{"formula": "barium osmium iridium phosphide BaOsIrP2", "sg": "I-4m2, No. 119", "xc": "r2SCAN, with independent particles", "optical constant k of the film at 248 nm": 1.49, "film refractive index at 248 nm": 2.38}
{"formula": "titanium niobium oxide TiNbO2", "sg": "R-3m, No. 166", "xc": "r2SCAN, with independent particles", "optical constant k of the film at 248 nm": 1.41, "film refractive index at 248 nm": 2.16}
{"formula": "Ga4OSe5", "sg": "P3m1", "xc": "r2SCAN with the gap of HSE06, with independent particles", "optical constant k of the film at 248 nm": 1.51, "film refractive index at 248 nm": 2.81}
{"formula": "Au3Si4P4H", "sg": "P63mc", "xc": "r2SCAN with the gap of HSE06, with independent particles", "optical constant k of the film at 248 nm": 2.76, "film refractive index at 248 nm": 3.29}
{"formula": "lanthanum nickel phosphide LaNiP", "sg": "P6_3/mmc, No. 194", "xc": "r2SCAN, with independent particles", "optical constant k of the film at 248 nm": 1.50, "film refractive index at 248 nm": 2.30}
{"formula": "tetragonal PbTiO3", "sg": "P4mm", "xc": "r2SCAN+U with the gap of HSE06, with independent particles", "optical constant k of the film at 248 nm": 0.88, "film refractive index at 248 nm": 3.20}
{"formula": "magnesium zirconium nitride MgZrN2", "sg": "R-3m, No. 166", "xc": "r2SCAN with the gap of HSE06, with independent particles", "optical constant k of the film at 248 nm": 1.31, "film refractive index at 248 nm": 2.11}
{"formula": "platinum thorium selenide Pt2ThSe4", "sg": "Cc, No. 9", "xc": "r2SCAN+rVV10 with the gap of HSE06, with independent particles", "optical constant k of the film at 248 nm": 1.77, "film refractive index at 248 nm": 2.42}
{"formula": "LaNiP2", "sg": "Pnma", "xc": "r2SCAN, with independent particles", "optical constant k of the film at 248 nm": 1.91, "film refractive index at 248 nm": 2.20}
{"formula": "calcium copper oxide CaCu6O8", "sg": "Fm-3m, No. 225", "xc": "r2SCAN, with independent particles", "optical constant k of the film at 248 nm": 0.70, "film refractive index at 248 nm": 1.94}
{"formula": "tungsten palladium selenide W5Pd4Se", "sg": "P4/mmm, No. 123", "xc": "r2SCAN, with independent particles", "optical constant k of the film at 248 nm": 2.61, "film refractive index at 248 nm": 2.25}
{"formula": "calcium magnesium cadmium telluride CaMgCd2Te4", "sg": "Pmn2_1, No. 31", "xc": "r2SCAN with the gap of HSE06, with independent particles", "optical constant k of the film at 248 nm": 1.65, "film refractive index at 248 nm": 2.67}
{"formula": "CuCrO2", "sg": "R-3m", "xc": "r2SCAN+U with the gap of HSE06, with independent particles", "optical constant k of the film at 248 nm": 1.20, "film refractive index at 248 nm": 2.69}
{"formula": "CaZrN2", "sg": "R-3m", "xc": "r2SCAN with the gap of HSE06, with independent particles", "optical constant k of the film at 248 nm": 1.02, "film refractive index at 248 nm": 2.04}
{"formula": "cesium aluminum telluride CsAlTe2", "sg": "C2/c, No. 15", "xc": "r2SCAN+rVV10 with the gap of HSE06, with independent particles", "optical constant k of the film at 248 nm": 1.46, "film refractive index at 248 nm": 2.97}
{"formula": "sodium indium telluride NaInTe2", "sg": "I4/mcm, No. 140", "xc": "r2SCAN+rVV10 with the gap of HSE06, with independent particles", "optical constant k of the film at 248 nm": 1.98, "film refractive index at 248 nm": 2.70}